DFT results

r²SCAN predicts that the (010) surface of HfTiO4 (P2/c) (ending in 2 O over Ti) has a surface energy σ of 2.03 J/m².

r²SCAN predicts that the NaSrBO3(100) surface (P21/c, #14) (outermost layer O, subsurface O and NaSrB, from the bulk band edges) has an ionization potential of 5.63 eV.

HSE06 gives the As_Te-V_Cd associate in zinc-blende CdTe (remark: As_Te–v_Cd(+3) can rearrange into a lower defect; As_Te–v_Cd can rearrange into a lower defect; the host may rearrange around As_Te(+1)) a pair binding energy for As_Te (q = +1) + V_Cd (q = 0) + 2 h⁺ -> (As_Te-V_Cd) (q = +3) (positive means attraction) of 2.39 eV.

HSE06 gives Ag_Zr in ferroelectric orthorhombic ZrO2 an emission bandwidth at 300 K for electron capture by a center of charge -2 of 0.69 eV.

r²SCAN+rVV10 gives Pt2TiS6 (C2/m, #12) a monolayer E_vac − E_VBM of 6.28 eV, a χ (monolayer) of 5.30 eV, a monolayer thickness excluding van der Waals radii of 2.81 Å, a relaxation strain of the exfoliated layer of 0.0 %, a bulk layer spacing d of 5.75 Å and a shortest distance between atoms in adjacent layers of 3.57 Å.

r²SCAN+rVV10 predicts that the SrBiSe2F(111) surface (P4/nmm, #129) (outermost layer a half layer of F, subsurface Se) has a direction-averaged surface stress (tensile positive) of 0.2 N/m.

r²SCAN with HSE06 band edges gives vanadium incorporated on the Zr sublattice in Zr3O3N2 (Cm, #8) (site 2a at 0.67 0 0.19) (remark: further charges may be stable) a number of unpaired electrons in the +1 charge state of 0.00, a number of unpaired electrons in the 0 charge state of 1, a number of unpaired electrons in the -1 charge state of 2 and a number of unpaired electrons in the -2 charge state of 3.

r²SCAN with HSE06 band edges predicts that Li_Ca in parawollastonite (CaSiO3) (site 4e at 0.03 0.12 0.25) (remark: further charges may be stable) has a ZPL (e⁻ capture at q = 0) of 4.74 eV, a Franck–Condon shift for electron capture at charge 0 of 1.40 eV, an average phonon energy ⟨ħω⟩ for electron trapping at a defect of charge 0 of 69 meV, a lower-bound Huang-Rhys factor for capture of an electron by the defect with charge 0 of 20.1, a classical electron capture barrier ΔE_b (initial charge 0) of 1.99 eV and a PL band maximum ħω_max for radiative capture of a CBM electron in charge state 0 of 3.34 eV.

RPA+ on HSE06's orbitals gives interstitial Cu diffusion in hexagonal La2O3 (singly positive) (remark: this method missed its lab check) a ΔE_m for migration in the (0 0 1) plane of 0.48 eV.

r²SCAN predicts that the F_O-Mg_Hf associate in monoclinic HfO2 (remark: the host may rearrange around F_O–Mg_Hf(+1)) has a metastable (+/0) thermodynamic transition level above the valence band edge of 0.38 eV.

r²SCAN+rVV10 gives the PtGe2Te2Se2(001) surface (C2/m, #12) (outermost layer Se, subsurface GeTe, from the bulk band edges) an ionization potential of 5.27 eV.

r²SCAN with HSE06 band edges predicts that V_C in 15R-SiC (site 3a at 0 0 0.32) has a number of unpaired electrons in the +2 charge state of 0.00, a number of unpaired electrons in the +1 charge state of 1, a number of unpaired electrons in the 0 charge state of 0.00 and a number of unpaired electrons in the -1 charge state of 1.